First-principles data

r2SCAN run on GaPd5As in No. 123, at the r2SCAN equilibrium geometry finished: product ρλ of resistivity and mean free path (constant mean free path, along a) = 41.1 ×10⁻¹⁶ Ω m², product ρλ of resistivity and mean free path (constant mean free path, along c) = 31.6 ×10⁻¹⁶ Ω m², product ρλ of resistivity and mean free path (constant mean free path, from the conductivity's mean over directions) = 37.3 ×10⁻¹⁶ Ω m²
ωB97M-V without VV10//ωB97X-D3(BJ) run on gaseous Rh(SiH3)(CO)2, name: dicarbonyl(silyl)rhodium (remark: not checked against measurements) finished: mean static electronic polarizability = 14.4 Å³